Q: What does vdW-DF3-opt2 give for substitutional Bi on the Al site in P-Ti₃AlC (1 in 8)?
A: The N(E) within ~0.4 eV of E_F is 0.783 states/eV per atom.

Task: estimate the DFT-r2SCAN result for a neutral Ti vacancy in Ti2CGe MAX phase (P63/mmc) (32-atom cell).
Answer: N(E) within ~0.4 eV of E_F 0.352 states/eV per atom

Q: What does DFT-PBEsol give for a neutral vacant Mo site (VMo) (next to 8 W) in TaW3Mo4 (Pmmm, orthorhombic) (32-atom cell)?
A: The N(E) within ~0.4 eV of E_F is 0.522 states/eV per atom.

Q: What does HISS give for Nb2TaMo6 (C2/m)?
A: The N(E) within ~0.4 eV of E_F is 0.413 states/eV per atom.

Task: estimate the DFT-PBEsol result for Ca3ScAu4 (P4/mmm).
Answer: N(E) within ~0.4 eV of E_F 0.593 states/eV per atom

Task: estimate the HISS result for a neutral Ti vacancy (site 2 of 4) in ZrTi7N8 (Cmmm) (32-atom cell).
Answer: N(E) within ~0.4 eV of E_F 0.260 states/eV per atom

Task: estimate the DFT-PBEsol result for a neutral Ca vacancy in CaYRh2 (P4/mmm) (32-atom cell).
Answer: N(E) within ~0.4 eV of E_F 0.479 states/eV per atom

Task: estimate the vdW-DF-C09 result for a neutral S interstitial (S_i) in BaCu3S3 (Pm-3n, cubic) (28-atom cell).
Answer: N(E) within ~0.4 eV of E_F 0.378 states/eV per atom